First-principles data

Mn3Al5 (I4/mmm), double counting: fixed, kelvin: 600 by PBEsol+DMFT at 600 K with a fixed double counting -> DMFT magnetic-ion character of the band-edge states (lesser of the two edge values, 0 if there is no gap or a broad band defines it) 0.0 %
trigonal TiVAs2 (P-3m1, #164), j: 0.35, double counting: fixed, kelvin: 600 by PBEsol+DMFT at 600 K with J = 0.35 eV and a fixed double counting -> DMFT magnetic-ion character of the band-edge states (lesser of the two edge values, 0 if there is no gap or a broad band defines it) 0.0 %